Simulation summary

r²SCAN+U gives PtMnSr2O6 in I4/m a calculated bandgap of 0.0 eV.
r2SCAN meta-GGA gives Au4Pd3Zr in Immm a Zr 4d orbital occupancy per atom of 2.8, a centroid of the occupied Zr 4d PDOS (E_F = 0) of -3.43 eV, a Pd 4d orbital occupancy per atom of 9.3, a centroid of the occupied Pd 4d PDOS (E_F = 0) of -3.02 eV, an Au 5d orbital occupancy per atom of 9.7 and a centroid of the occupied Au 5d PDOS (E_F = 0) of -4.43 eV.